bare TiN(100) slab, MoO2Cl2 adsorbed on a full inhibitor layer of 3-hexyne (bound by hexyne → C6H9* + ½ H2; 2.8 per nm²), 1.78 nm² cell | transition-state theory on optB88-vdW//r2SCAN+rVV10 (remark: not checked against measurements; its electronic state is in doubt; with estimated vibrations) | activation energy of non-dissociative desorption at 400 °C (Arrhenius) 2.90 eV | log10(k_des/s⁻¹) for molecular desorption at 250 °C -8.9 | log10(k_des/s⁻¹) for molecular desorption at 400 °C -2.6 | log10(k_des/s⁻¹) for molecular desorption at 550 °C 1.3
Ni–Zr pair (neutral atoms, isolated), lowest electronic state found | scalar-relativistic r2SCAN | HOMO energy at 2 Å -3.63 eV
gas-phase dissociation GeMeBr2 → GeBr2 + CH3 | PBE0-D3(BJ)//ωB97X-D3(BJ) (remark: not checked against measurements) | ΔE_diss(0 K) 1.36 eV
diamond cubic silicon (space group Fd-3m), Au_Si–C_Si, charge 0, spin 1/2, about Cs symmetry, nucleus: Si with 4 Si at 2.36 Å, 3.87 Å from the atom with the most spin | PBEsol on HSE06 geometries (remark: the isotropic part lacks core polarization) | isotropic hyperfine interaction with the ²⁹Si nucleus -11.8 MHz | anisotropic part b of the silicon-29 hyperfine interaction (where A∥ = a + 2b) -3.14 MHz
amorphous-phase InGaZnO₄, H atom (of a hydroxyl; nearest O at 0.995 and 1.66 Å; its O has Ga at 1.84 Å (which has 5 O), Zn at 2.00 Å (5 O)) at interstitial H (charge -1; as a hydroxyl; nearest metals Zn at 2.3 Å, Ga at 2.5 Å, Zn at 2.8 Å, Ga at 2.9 Å and Ga at 3.2 Å) | LAK on r2SCAN geometries (remark: such values missed their lab check, which had only other elements; a learned potential made the glass; it may ionize in a larger cell; metals trap two of the electrons, and in HSE06 such forms are almost never as stable as charge +1; includes a lasting rearrangement of the glass) | ²H quadrupolar coupling constant (C_Q) 0.205 MHz | asymmetry parameter of the nuclear quadrupole interaction 0.09
HfZrO4 (space group Pc), Si on Hf's site next to a vacancy of O, polar orthorhombic phase, Hf and Zr in alternate (001) planes, charge -2, on the O site with 2 Hf at 2.04 to 2.13 Å and 1 Zr at 2.17 Å | DFT (r2SCAN) (remark: such values missed their lab check, which had only other elements) | initial-state chemical shift of the zirconium 3d binding energy for one atom 3.0 Å from the centre of the defect, referenced to the perfect lattice -0.19 eV | initial-state chemical shift of the zirconium 3d binding energy for one atom 3.2 Å from the centre of the defect, referenced to the perfect lattice -0.88 eV | initial-state chemical shift of the zirconium 3d binding energy for one atom 4.2 Å from the centre of the defect, referenced to the perfect lattice -0.42 eV
gas-phase dissociation AlH2(NMe3) → AlH2 + NMe3 | CCSD(T)//ωB97X-D3(BJ) (remark: not checked against measurements) | ΔE_diss(0 K) 1.25 eV
reaction Co(CO)* → Co* + CO* on Co/Si-terminated CoSi(100) precovered with 9.4 SiCl per nm², 1.17 nm² cell | harmonic transition-state theory on optB88-vdW//rev-vdW-DF2 (remark: the same calculation in rev-vdW-DF2 missed its lab check on clean surfaces' barriers; the layer rearranges into a higher form than its reference, and a lower one may exist; the barrier may be too high, as the path starts above the reactants' lowest state) | log10 k_fwd (s⁻¹) at 200 °C -1.9 | log10 k_fwd (s⁻¹) at 300 °C 1.0 | log10 k_fwd (s⁻¹) at 400 °C 3.1 | log10 of the reverse reaction rate per site in s⁻¹ at unit coverages and 300 °C 4.2
elementary step SiCl₄* + * → SiCl₃* + Cl* on C54-TiSi₂(111) with Si termination | harmonic transition-state theory on rev-vdW-DF2 (remark: this method missed its lab check on barriers) | log10 k_fwd (s⁻¹) at 200 °C 6.1 | log10 k_fwd (s⁻¹) at 300 °C 7.2 | log10 k_fwd (s⁻¹) at 400 °C 8.0 | log10 of the reverse reaction rate per site in s⁻¹ at unit coverages and 300 °C 0.5 | common logarithm of the reaction probability per molecule striking the surface from the gas at 300 °C -5.6
bare wurtzite ZnO(10-10), etch step *OH + *OH → *O + H2O(g) (H2O forming from OH and a neighbouring OH; once the site has reacted with 2 HCl), 1.34 nm² cell | RPBE//r2SCAN+rVV10 (remark: not checked against measurements; a better way to the gas may need less) | desorption energy (E_des) of the gas-phase product 0.87 eV
amorphous phase of In-Ga-Zn-O with 1:2:1 cation stoichiometry, O atom (bonded to 1 Ga and 3 Zn; 2.70 Å from the defect) at interstitial H (charge -1; as a hydroxyl; nearest metals Zn at 2.3 Å, Zn at 2.4 Å, Ga at 2.5 Å, In at 2.7 Å and In at 3.0 Å) | HSE06 on r2SCAN geometries (remark: such values missed their lab check; a learned potential made the glass; metals trap two of the electrons, and in HSE06 such forms are almost never as stable as charge +1) | ¹⁷O NMR quadrupolar coupling parameter C_Q 1.90 MHz
zinc-blende SiGe (space group F-43m), Ta on Si's site, an ordered alloy, net spin 0 μB at charge +1 and 1 μB at charge 0, in a metastable form at charge +1 | DFT (r2SCAN) (remark: one charge would lose its carrier to a band; such barriers missed their lab check, and real ones can be far lower) | E_b,p (classical, CC diagram, q = 0 before capture) 0.02 eV | E_b (Marcus), hole capture, q = 0 0.02 eV
OH-terminated amorphous HfO₂ (6.7 OH nm⁻²), reaction Hf(NMe2)4 → HfC8H24N4(H)* (in which the surface's O-H bond parts, with what it took from the surface in brackets; Hf(NMe2)4 = tetrakis(dimethylamido)hafnium) at a full inhibitor layer of methanesulfonic acid (bound by MeSO3H + OH* → CH3SO3* + H2O; 4.2 per nm²), 1.19 nm² cell, gas at 10 Pa | transition-state theory on HSE06-D3(BJ)//r2SCAN+rVV10 (remark: not checked against measurements; one patch of a glass that a learned potential made; other bonds change too; with estimated vibrations) | log10 of the rate constant from the adsorbed state in s⁻¹ at 250 °C 0.0
amorphous phase of In-Ga-Zn-O with 4:2:3 cation stoichiometry, In atom (bonded to 5 O and 1 H; to 5 O without the defect; 2.09 Å from the defect) at interstitial H (charge -1; as H on metal; nearest metals In at 1.7 Å, In at 2.1 Å, Zn at 2.9 Å, Ga at 3.0 Å and In at 3.1 Å) | DFT (r2SCAN) (remark: not checked against measurements; a learned potential made the glass; usually not the lowest form at this charge; without the cell's charged background, about 0.2 eV higher per unit of positive charge; with the core hole its sign may differ) | initial-state In 1s core-level binding energy shift relative to the In average in the defect-free film 0.10 eV | initial-state indium 1s core-electron binding energy minus that of the same atom without the defect 0.18 eV
amorphous phase of In-Ga-Zn-O with 1:1:2 cation stoichiometry, O atom (neighbours Zn at 1.96 Å (which has 4 O), Zn at 2.07 Å (4 O), In at 2.08 Å (5 O), In at 2.15 Å (5 O); 2.89 Å from the defect) at interstitial H (charge -1; as H on metal; nearest metals Ga at 1.6 Å, Zn at 2.1 Å, Zn at 3.0 Å, In at 3.2 Å and Zn at 3.3 Å) | DFT (r2SCAN) (remark: not checked against measurements; a learned potential made the glass; usually not the lowest form at this charge; includes a lasting rearrangement of the glass; without the cell's charged background, about 0.2 eV higher per unit of positive charge; with the core hole its sign may differ) | initial-state O 1s core-level binding energy shift relative to the O average in the defect-free film 0.22 eV | initial-state oxygen 1s core-electron binding energy minus that of the same atom without the defect 0.43 eV
gas-phase dissociative ionization e⁻ + AsCl2(NHtBu) → AsCl(NHtBu) + Cl⁺ + 2 e⁻ | PBE0-D3(BJ)//ωB97X-D3(BJ) (remark: not checked against measurements) | thermodynamic threshold (T = 0 K) 16.30 eV